DFT results

Calculations on Cd2 Hg1 S2 Se2 Zn1 in No. 39 with PBEsol+D3(BJ) (remark: doubtful: it includes the strain energy of another functional's geometry) yield an E$_{mix}$ (ref. Cd$_{3}$ZnS$_{2}$Se$_{2}$ and Hg$_{3}$ZnS$_{2}$Se$_{2}$, both Pmm2) of 1.125 meV per atom.
With PBE0, we obtain for Cd1 Hg2 S2 Se2 Zn1 in No. 25 (remark: doubtful: it includes the strain energy of another functional's geometry) an E$_{mix}$ (ref. Cd$_{3}$ZnS$_{2}$Se$_{2}$ and Hg$_{3}$ZnS$_{2}$Se$_{2}$, both Pmm2) of -5.860 meV per atom.
Calculations on Cd1 Hg5 S4 Se4 Zn2 in No. 38 with PBE0 (remark: doubtful: it includes the strain energy of another functional's geometry) yield an E$_{mix}$ (ref. Cd$_{3}$ZnS$_{2}$Se$_{2}$ and Hg$_{3}$ZnS$_{2}$Se$_{2}$, both Pmm2) of -7.273 meV per atom.